* As2CaZn2 (space group #164), pressurized to 6 GPa: HSE06@PBE computed band-gap energy 1.29 eV